Calculated properties

We ran r2SCAN+rVV10 on La2ScSb3 [C2/m] and found that its mean Bader basin volume V_Bader of La is 23.9 Å3, its mean Bader basin volume V_Bader of Sc is 13.2 Å3 and its mean Bader basin volume V_Bader of Sb is 42.7 Å3.
When Ag4OF [P2/m] is calculated with r2SCAN, the mean Bader basin volume V_Bader of Ag is 16.4 Å3, the mean Bader basin volume V_Bader of O is 11.2 Å3 and the mean Bader basin volume V_Bader of F is 10.4 Å3.
We ran r2SCAN on W2Zn9Ga3 [P-3m1] and found that its mean Bader basin volume V_Bader of W is 17.7 Å3, its mean Bader basin volume V_Bader of Zn is 15.1 Å3 and its mean Bader basin volume V_Bader of Ga is 16.6 Å3.
We ran r2SCAN on BaRhPF [P4/nmm] and found that its mean Bader basin volume V_Bader of Ba is 24.3 Å3, its mean Bader basin volume V_Bader of Rh is 17.7 Å3, its mean Bader basin volume V_Bader of P is 21.8 Å3 and its mean Bader basin volume V_Bader of F is 14.6 Å3.
We ran r2SCAN on CaYAgSn [F-43m] and found that its mean Bader basin volume V_Bader of Ca is 14.3 Å3, its mean Bader basin volume V_Bader of Y is 18.2 Å3, its mean Bader basin volume V_Bader of Ag is 30.6 Å3 and its mean Bader basin volume V_Bader of Sn is 39.5 Å3.
When LaMg3Ni2 [C2/m] is calculated with r2SCAN, the mean Bader basin volume V_Bader of La is 24.8 Å3, the mean Bader basin volume V_Bader of Mg is 9.0 Å3 and the mean Bader basin volume V_Bader of Ni is 34.9 Å3.
We ran r2SCAN+rVV10 on Na3Sc3UTe8 [R-3m] and found that its mean Bader basin volume V_Bader of Na is 10.0 Å3, its mean Bader basin volume V_Bader of Sc is 11.9 Å3, its mean Bader basin volume V_Bader of U is 22.5 Å3 and its mean Bader basin volume V_Bader of Te is 46.2 Å3.
When Rb3Bi5Cu2S10 [Pnnm] is calculated with r2SCAN+rVV10, the mean Bader basin volume V_Bader of Rb is 27.9 Å3, the mean Bader basin volume V_Bader of Bi is 22.0 Å3, the mean Bader basin volume V_Bader of Cu is 14.3 Å3 and the mean Bader basin volume V_Bader of S is 29.9 Å3.